Simulation summary

## antipolar o-Hf0.5Zr0.5O2 (Pbca) with 3.12% Cd cation substitution compensated by 1.56% vacancies on the O sublattice, fully relaxed Zr16Hf15CdO63 supercell, one special quasi-random structure
HSE06 on r²SCAN+rVV10 geometries results
remark: not checked against measurements
computed electronic band gap (counting any defect levels): 4.92 eV

## α-quartz SiO2 (space group P3_221), boron at the silicon position, charge 0, spin 1/2, about C1 symmetry, nucleus: O with 1 Si at 1.66 Å, with the most spin
hybrid DFT (HSE06) results
¹⁷O A-tensor eigenvalue of smallest magnitude: 94.8 MHz
oxygen-17 hyperfine interaction tensor eigenvalue with the middle absolute value: 96.3 MHz
¹⁷O principal hyperfine coupling constant (largest in magnitude): -309 MHz
core-polarisation term of the isotropic ¹⁷O HFCC: 113 MHz

## charge-compensated Y/Ge co-doped polar orthorhombic Hf0.5Zr0.5O2 (Pca2_1) with Y on 6.25% and Ge on 3.12% of cation sites and vacancies on 1.56% of O sites, σ = 0, Zr15Hf14Y2GeO63 SQS (one configuration), monodomain, direction 1 = longest axis, direction 3 = +P defined from the fluorite structure
hybrid DFT (HSE06) results
remark: not checked against measurements
piezoelectric stress constant e31: -1.42 C m⁻²
piezoelectric stress constant e32: -1.22 C m⁻²
piezoelectric stress constant e15: -0.13 C m⁻²
piezoelectric stress constant e24: 0.60 C m⁻²

## amorphous indium gallium zinc oxide with an atomic ratio of In:Ga:Zn = 3:1:2, O atom (bonded to 1 In and 3 Zn; 2.68 Å from the defect) at an O vacancy (charge 0; the missing O was bonded to 1 In, 1 Ga and 2 Zn; nearest metals Ga at 1.7 Å, In at 1.9 Å, Zn at 2.4 Å, Zn at 2.9 Å and Zn at 2.9 Å)
DFT (r2SCAN) results
remark: such values missed their lab check; a learned potential made the glass; includes a lasting rearrangement of the glass
C_Q(¹⁷O): -1.25 MHz
ηQ: 0.83